Mn3Ir4Ga (space group Pmmm, no. 47), under biaxial strain of -2.4% in the (001) plane / PBEsol (remark: doubtful) / average volume per atom 12.9 Å³ per atom
Y6In2O (space group Fm-3m) / MACE-MPA-0 (machine-learned potential) / longitudinal wave speed cL in a polycrystal 4.258 km/s / transverse wave speed cT in a polycrystalline solid 2.398 km/s / Debye temperature from elastic constants 268.5 K
Al2STe2 (space group Imm2) / PBEsol / incompressibility 25 GPa
YLuAl2O6 (space group P-3m1), +2% uniaxial strain along [1-100] / r²SCAN / average volume per atom 11.6 Å³ per atom
CdMgSeTe (space group R3m, no. 160) / SG4 / average electron effective mass 0.12 m0
Ag2AlBiO4 (space group P2/m, no. 10) / SevenNet-0 (machine-learned potential) (remark: without LO-TO splitting) / ω_max(Γ) 579 cm-1
Mg4Pd3Zn (space group R-3m, no. 166) / LDA / electronic density of states near the Fermi level (within about 0.2 eV) 0.349 states/eV per atom
Tl2NbO3F (space group I4mm), -0.5% uniaxial strain along [100] / r²SCAN / computed minimum vertical band gap 2.908 eV